We ran r²SCAN+rVV10 on the reaction Se-Se + HCl → Se-Cl + H-Se of one molecule with one Se-Se bond in amorphous GeSe2 (at one 2.35 Å bond picked as typical, with the attacked Se bonded to 1 Se and 1 Ge, and the leaving Se to 1 Se and 1 Ge at an angle of 99° to the bond, with the molecule beside it, before it reacts) (remark: a learned potential made the glass) and found that its Bader charge on the attacked Se atom is -0.25 e, its net atomic charge of the leaving Se from Bader analysis is -0.20 e, its QTAIM charge of the molecule's Cl atom is -0.39 e and its net Bader charge on the transferring H is 0.31 e.

We ran r²SCAN+rVV10 on the reaction Se-Se + H2O → Se-OH + H-Se of one molecule with one Se-Se bond in glassy As2Se3 (at one 2.36 Å bond picked for a low product, with the attacked Se bonded to 1 Se and 1 As, and the leaving Se to 1 Se and 1 As at an angle of 108° to the bond, at the transition state) (remark: a learned potential made the glass; other bonds change too; the highest of 2 saddles; a higher saddle may lie on the way) and found that its Bader charge on the attacked Se atom is -0.13 e, its net atomic charge of the leaving Se from Bader analysis is -0.02 e, its QTAIM charge of the molecule's O atom is -1.19 e and its net Bader charge on the transferring H is 0.22 e.